Task: estimate the r2SCAN+rVV10 on rescaled r2SCAN geometries result for C trapped at a vacancy of Si in NiSi2 (space group Fm-3m) (C next to 4 Si, one Ni atom moved from its own site to a site of Si, including the vacancy's formation, C taken from CH4 with release of H2, removed Si referred to the pure element) (remark: not checked against measurements).
Answer: solution energy without ZPE correction 4.26 eV and dissolution energy with r2SCAN zero-point correction 3.71 eV

Q: What does r2SCAN molecular dynamics give for a PKA on the O sublattice of IGZO (layered, Ga/Zn-ordered structure, axes b < a < c, bonded to 2 Ga and 2 Zn, 182-atom cell at 0 K, kicked about 3° off the line of one of its bonds, away from that neighbour, 62° from pointing at a bonded neighbour, 102° from the c axis, on a line that passes 1.0 Å from the O atom 4.2 Å ahead, one trajectory after a recoil of 15.7 eV) (remark: may be off, as a trajectory didn't conserve energy well)?
A: The E_kin of the PKA at 2.45 fs is 14.97 eV, the E_kin of the PKA at 4.09 fs is 14.17 eV, the E_kin of the PKA at 5.75 fs is 13.35 eV, the E_kin of the PKA at 8.34 fs is 12.28 eV, the E_kin of the PKA at 12.9 fs is 10.47 eV and the E_kin of the PKA at 18.87 fs is 7.19 eV.

Task: estimate the DFT (PBEsol) result for Zn-Si co-doped wurtzite GaN with 16.7% Zn and 16.7% Si on the cation sites ((0001) film at 0% biaxial strain, one quasi-random Ga32Zn8Si8N48 cell, lowest unconstrained path found for polarization reversal in 48 formula units) (remark: not checked against measurements).
Answer: polarization switching barrier 107.4 meV per formula unit

Q: What does HSE06//r2SCAN+rVV10 give for the removal of one surface atom as AsCl3(g) on clean In0.5Ga0.5As(110) surface after uptake of 11.0 Cl atoms/nm² (1.46 nm² cell) (remark: not checked against measurements; a rebuilt layer, which a real surface needn't reach; an upper bound; the alloy is an ordered stand-in)?
A: The ΔE_removal at the most favorable site found, with any ligands drawn from the surface is 1.54 eV.

Task: estimate the DFT (LDA) result for Sr-Sn co-doped wurtzite GaN with 8.33% Sr and 8.33% Sn on the cation sites (stress-free, one quasi-random Ga40Sr4Sn4N48 cell, single domain) (remark: not checked against measurements).
Answer: elastic stiffness constant C11 296 GPa, elastic stiffness constant C12 126 GPa, elastic stiffness constant C13 103 GPa, elastic stiffness constant C33 318 GPa and elastic stiffness constant C44 77 GPa

Q: What does RPBE ΔSCF on r2SCAN+rVV10 geometries give for a surface Mo atom (bonded to 10 Mo, and to Ti and I of the adsorbate; level with the adsorbate-free surface's top heavy atom; one of 2 alike) beside intact adsorbed TiI4 on pristine Mo(110) (coverage 0.89 per nm²) (remark: its lab check passed, but had no case like this; partly dissociated, with a bond stretched by over 18%; at best metastable, as a reacted form is lower)?
A: The Mo 3d5/2 core-level binding energy relative to EF (calibrated against one experimental peak) is 227.50 eV and the Mo 3d5/2 binding energy shift relative to the substrate peak is -0.39 eV.

Q: What does PBEsol ΔSCF on r2SCAN+rVV10 geometries give for an O atom (bonded to C, and to Zr of the surface) of intact adsorbed EtCOOH on hydroxylated monoclinic ZrO2(-111) surface (4.5 bridging OH/nm²) (coverage 0.75 per nm²) (remark: not checked against measurements; at best metastable, as a reacted form is lower; a bond of the surface opens)?
A: The O 1s core-level shift vs. gas-phase propionic acid (O bonded to C) is -1.32 eV.

Q: What does DFT (r2SCAN) give for a Ga atom (bonded to 4 O; 3.70 Å from the defect) at an O vacancy (charge 0; the missing O was bonded to 1 In and 2 Zn; nearest metals Zn at 1.8 Å, In at 1.8 Å, Zn at 1.8 Å, In at 3.4 Å and In at 3.4 Å) in a-InGaZnO (In:Ga:Zn = 1:3:2) (remark: such values missed their lab check; a learned potential made the glass)?
A: The quadrupole interaction constant C_Q of the ⁷¹Ga nucleus is 26.6 MHz and the EFG asymmetry parameter η is 0.51.

Task: estimate the r2SCAN+rVV10 result for wurtzite Al0.75Sc0.25N with Ca on 4.17% of the cation sites and O on 4.17% of the anion sites (stress-free, one quasi-random Al34Sc12Ca2N46O2 cell, uniform polarization reversal through the layered hexagonal structure) (remark: this method missed its lab check; real films switch at far lower fields).
Answer: intrinsic coercive field from the maximum slope of the switching path, forward 16.4 MV/cm and Ec (intrinsic, max. path slope, backward) 15.9 MV/cm

Task: estimate the HSE06 on r2SCAN geometries result for an O atom (bonded to 1 Ga and 3 Zn; 3.08 Å from the defect) at an O vacancy holding two H (charge 0; as two H on metals; the missing O was bonded to 4 Zn; nearest metals Zn at 1.6 Å, Zn at 1.8 Å, Zn at 2.3 Å, Zn at 2.6 Å and Zn at 3.4 Å) in amorphous GaZnO_x (Ga/Zn = 1/2) (remark: such values missed their lab check; a learned potential made the glass).
Answer: ¹⁷O quadrupolar coupling constant C_Q -2.19 MHz

Q: What does DFT (r2SCAN) give for an In atom (bonded to 5 O; 3.45 Å from the defect) at an O vacancy (charge 0; the missing O was bonded to 3 In; nearest metals In at 1.5 Å, In at 2.2 Å, In at 2.6 Å, In at 3.5 Å and Zn at 3.5 Å) in a-InGaZnO (In:Ga:Zn = 5:1:6) (remark: not checked against measurements; a learned potential made the glass; includes a lasting rearrangement of the glass; with the core hole its sign may differ)?
A: The initial-state In 1s core-level binding energy shift relative to the In average in the defect-free film is 0.13 eV and the defect-induced initial-state shift in the In 1s binding energy of the same atom is 0.02 eV.

Q: What does PBE0-D3(BJ)/SMD//B3LYP-D4 give for the aqueous cleavage of the Ge-O bond of Ge(GeH3)3-OGeH3 (a cluster model of germanium's native oxide) by H2O2 (keeping its O-O bond) (3 further explicit waters, etchant at 1 mol/L, direct path with no adduct) (remark: this method missed its lab check; the change with temperature is unreliable; rough, as its top isn't a saddle)?
A: The log10 of the per-bond transition state theory rate in s⁻¹ at 80 °C in 1 M etchant is -4.8.

Task: estimate the rev-vdW-DF2//r2SCAN+rVV10 result for the reaction O-Hf(NEtMe)3* + AcOH → O-Hf(NEtMe)2(OAc)* + HNEtMe (co-reactant's ligand exchange; following O-H* + Hf(NEtMe)4 → O-Hf(NEtMe)3* + HNEtMe; the grafted Hf is bonded to one O and one OH of the surface) on α-cristobalite SiO2(101) with single silanols (one OH per surface Si) at 4.9 per nm² (1.63 nm² cell) (remark: not checked against measurements).
Answer: reactant adsorption energy (negative if bound) -0.94 eV and reaction energy ΔE, separated reactants → separated products, at the most favorable site found -1.16 eV

Task: estimate the ωB97M-V/SMD//B3LYP-D4 result for the wet-etch reaction in which HF in water breaks the Si-Si bond of silicon modeled as a SiH(SiH3)2-SiH3 cluster (no further explicit waters, etchant at 1 mol/L, direct path with no adduct) (remark: this method missed its lab check).
Answer: gas-phase electronic contribution to ΔG‡ at 25 °C 178.2 kJ/mol, solvation contribution to the Gibbs free energy of activation (implicit solvent, 25 °C) -17.9 kJ/mol, ZPE contribution to ΔG‡ at 25 °C -2.7 kJ/mol, thermal enthalpy component of the free energy barrier at 25 °C -1.8 kJ/mol and −TΔS contribution to ΔG‡ at 25 °C 31.8 kJ/mol

Task: estimate the harmonic transition-state theory on RPBE//rev-vdW-DF2 result for the elementary step SiH3Cl(ads) → SiH3(ads) + Cl(ads) on CsCl-structured RuSi(110) terminated by both Ru and Si, at PF3 precoverage of 3.1 nm⁻² (0.97 nm² cell) (remark: the barrier may be too high, as the path starts above the reactants' lowest state).
Answer: log10 kb (s⁻¹ per site, unit coverages) at 300 °C 7.8 and decadic logarithm of the reactive sticking coefficient at 300 °C in the absence of blocking by the layer -9.8

Task: estimate the hybrid DFT (HSE06) result for the vacancy-N pair (v(La)–N(O)) in rhombohedral lanthanum aluminate (space group R-3c) (in its lowest form at each charge) (remark: its two charges lie on unlike sites or axes; not checked against measurements).
Answer: trap level Et − Ev (3-/+) 2.02 eV